Q: What does DFT-r2SCAN give for LiGaMo2O8 [#2]?
A: The E_hull is 0.0 meV/atom, the energy of cohesion is 5.36 eV atom⁻¹ and the D_calc is 4.21 g/cm³.
Experiment gives LiGaMo2O8 (phase not stated) a density of 4.13 g/cm³ (single crystal).

Q: What does DFT-r2SCAN give for C8H10N2O7S [#2]?
A: The band gap E_g neglecting spin-orbit coupling (r2SCAN) is 3.37 eV.

Task: estimate the r2SCAN+U+rVV10 result for RbKFe2Cl6 [#15].
Answer: mean Fe spin magnetic moment including the spin polarization it induces 4 μB

Q: What does DFT-r2SCAN give for CaIrCu [#74]?
A: The mean Bader effective charge Q_B of Ca is 1.33 e, the mean Bader effective charge Q_B of Ir is -1.14 e and the mean Bader effective charge Q_B of Cu is -0.20 e.

Task: estimate the DFT-r2SCAN result for Rb4ThO4 [#12].
Answer: m_h at 14° to the (001) plane normal 1.6 m0, hole mass along the b-axis 14 m0 and m_h* (14° from a) 32 m0

Q: What does DFT-r2SCAN give for SrCu4Si2 [I4/mcm]?
A: The average volume per atom is 15.3 Å^3/atom.

Q: What does DFT-r2SCAN give for Ca2Au4ZnSn3 [#115]?
A: The electric field gradient (EFG) V_zz at calcium nuclei is 0.91 ×10²¹ V/m², the η_Q(Ca) is 0.37, the absolute value of eQV_zz/h at the calcium nucleus is 0.901 MHz, the Ca NQR frequency ν_NQR (highest line) is 0.190 MHz and the electric field gradient (EFG) V_zz at zinc nuclei is -0.03 ×10²¹ V/m².

Q: What does DFT-HSE06 give for CsRb2Sn2F7 [#12]?
A: The calculated minimum direct band gap is 4.46 eV, the calculated SOC-corrected band gap is 4.18 eV and the calculated E_g^dir (with SOC) is 4.42 eV.

Task: estimate the DFT-r2SCAN result for La2Y6Sc [#187].
Answer: ΔH_f 0.09 eV atom⁻¹

Task: estimate the DFT-r2SCAN result for Ta4MoCr [#123].
Answer: electric field gradient (EFG) V_zz at molybdenum nuclei 1.50 ×10²¹ V/m², η_Q(Mo) 0.00, absolute value of eQV_zz/h at the molybdenum nucleus 0.799 MHz, Mo NQR frequency ν_NQR (highest line) 0.240 MHz, electric field gradient (EFG) V_zz at chromium nuclei 0.21 ×10²¹ V/m² and η_Q(Cr) 0.00

Q: What does r2SCAN+rVV10 give for Y5InSe4 [#87]?
A: The mean Bader effective charge Q_B of Y is 1.69 e, the mean Bader effective charge Q_B of In is -2.05 e and the mean Bader effective charge Q_B of Se is -1.60 e.

Task: estimate the DFT-r2SCAN result for Hg2ZnO3 [#36].
Answer: second-order elastic constant C11 133 GPa, second-order elastic constant C12 124 GPa, second-order elastic constant C13 86.0 GPa, second-order elastic constant C22 155 GPa, second-order elastic constant C23 95.7 GPa and second-order elastic constant C33 118 GPa